Calculated properties

TiAg4Al (Cmmm, no. 65) was studied in hybrid DFT (HSE06), where its frequency of the lowest Γ-point optical mode (negative values denote imaginary frequencies) equals 19.08 cm-1.
Within HISS, TiCu2 (P4/nmm, no. 129) is found to have a near-Fermi-level density of states (DOS, window half-width ≈ 0.2 eV) of 0.427 states/eV per atom.
Within MACE-MPA-0 (machine-learned potential), CsGeSb (P3m1) is found to have a VRH shear modulus G of 15.85 GPa, an E_Hill of 40.81 GPa, a single-crystal elastic constant C11 of 53.04 GPa, a single-crystal elastic constant C12 of 14.90 GPa, a single-crystal elastic constant C13 of 24.38 GPa and a single-crystal elastic constant C33 of 56.67 GPa.
AlB2P2As (Imm2, no. 44) (+1% biaxial strain parallel to (100)) was studied in DFT (r2SCAN), where its computed band gap equals 0.45 eV.
In2TiF6 (C2/m, no. 12) (sheared by +1.5% between the [001] and [010] axes) was studied in DFT (r2SCAN) (remark: doubtful: it relaxed to a cell whose proportions differ from the given one's by over 8%), where its frequency of the lowest Γ-point optical mode (negative values denote imaginary frequencies) equals 25.49 cm-1, its mean clamped-ion dielectric constant equals 3.612 and its directionally averaged long-wavelength refractive index equals 1.901.
Nb2NiSi2 (Immm, no. 71) was studied in DFT-PBEsol, where its ΔEf equals -0.80 eV atom⁻¹.
Within rVV10, TiSeTe (C2/m) is found to have a ΔEf of -0.87 eV atom⁻¹.
MnNi3S4 (P-43m) (-2.25% biaxial strain in the (110) plane) was studied in DFT (r2SCAN), where its frequency of the lowest Γ-point optical mode (negative values denote imaginary frequencies) equals 121.9 cm-1.
CuHg2GaS4 (I-4, no. 82) was studied in DFT-PBEsol, where its single-crystal elastic constant C44 equals 34.20 GPa, its highest zone-center phonon frequency of the computed cell equals 337.5 cm-1, its Hill-averaged Poisson ratio equals 0.349, its vL (polycrystal) equals 4.038 km/s, its polycrystalline transverse sound velocity equals 1.946 km/s and its Debye temperature derived from elastic moduli equals 234.2 K.
Within MS1, ScAu5 (F-43m, no. 216) is found to have a computed band gap of 0.00 eV.
Within DFT (r2SCAN), ScSeO (Cmce, no. 64) is found to have an average volume per atom of 15.5 Å3/atom.
Within hybrid DFT (HSE06), YScN2 (Pmmn, no. 59) (-0.75% biaxial strain parallel to (001)) is found to have a computed smallest direct gap of 0.939 eV.